monoclinic ZrO₂, Sr_{Zr}, charge -2 by DFT-r2SCAN (remark: such values missed their lab check, which had only other elements) -> initial-state ΔEB(Zr 3d), defective minus perfect crystal, for a single atom 3.4 Å from the defect centre (lower signed value of 2 site types there) -0.52 eV, Zr 3d BE(defective) − BE(pristine), initial state only, single atom, higher-valued of 2 kinds of site at 3.4 Å from the defect centre -0.34 eV, zirconium 3d initial-state chemical shift in binding energy, referenced to the perfect lattice and averaged over the 2 atoms in the lower-valued of 2 distinct sets lying 3.5 Å from the centre of the defect -0.48 eV, Zr 3d BE(defective) − BE(pristine), initial state only, 2-atom mean for the higher-valued of 2 kinds of site at 3.5 Å from the defect centre -0.35 eV, initial-state Zr 3d core-level binding energy shift relative to the pristine crystal for an atom 3.6 Å from the defect center -0.36 eV, initial-state Zr 3d core-level binding energy shift relative to the pristine crystal for an atom 4.0 Å from the defect center -0.55 eV
ordered Hf₀.₅Zr₀.₅O₂ (space group No. 7), Si_{Hf}-Oᵢ complex, polar orthorhombic phase, Hf and Zr in alternate (001) planes, charge 0 by DFT-r2SCAN (remark: such values missed their lab check, which had only other elements) -> initial-state Zr 3d core-level shift (CLS) in binding energy vs. pristine bulk, mean over 2 atoms 3.5 Å from the defect centre -0.12 eV, initial-state ΔEB(Hf 4f), defective minus perfect crystal, for a single atom 3.6 Å from the defect centre (lower signed value of 2 site types there) -0.34 eV, Hf 4f BE(defective) − BE(pristine), initial state only, single atom, higher-valued of 2 kinds of site at 3.6 Å from the defect centre -0.04 eV, initial-state Zr 3d core-level binding energy shift relative to the pristine crystal for an atom 3.6 Å from the defect center 0.21 eV